compound; symmetry; case; functional; remark; result
Ag2BeSiTe4; I-4; -; SevenNet-l3i5 (machine-learned potential); -; bulk modulus 43 GPa
ordered W1.5Mo0.5Cr(101); P4/mmm; 8.7 Å thin film; r²SCAN+rVV10; -; work function 4.28 eV
Co5PtAl2; Amm2; -; PBEsol+DMFT; -; theoretical band gap 0.00 eV
Au4Si; C2221; -; MACE-MPA-0 (machine-learned potential); doubtful; energy of formation -0.01 eV/atom